Calculated properties

Compound; Symmetry; Case; Functional; Remark; Result
alpha-AlF3; R-3c, rhombohedral; applied [1-100]–[11-20] shear of +2.25%; DFT-PBEsol; without LO-TO splitting; highest zone-center phonon frequency 694 cm⁻¹
Al1 Ga1 In2 O6; Cm, monoclinic; -; MACE-MPA-0+D3(BJ) (machine-learned potential); -; bulk modulus 153 GPa